Pt3Te8 [R-3] | r2SCAN+rVV10 | volume 25.1 Å³/atom
FeRu2Ir6 [No. 12] | r2SCAN | volume 13.9 Å³/atom